Calculated properties

According to PBE+D2, wurtzite AlN in P63mc has a lowest zone-center optical phonon frequency (negative if imaginary) of 226.4 cm-1.
According to PET-OMat-S (machine-learned potential), CaPd2As2 in No. 139 (-4.5% biaxial strain in the (001) plane) has a lowest zone-center optical phonon frequency (negative if imaginary) of 56.29 cm-1.